Simulation summary

Pb10Mg2Te3Se6S3 (I4/mmm) by DFT-LDA (remark: doubtful: it includes the strain energy of another functional's geometry) => mixing enthalpy with respect to P4/mmm Pb5MgSe3S3 and P4/mmm Pb5MgTe3Se3 10.02 meV per atom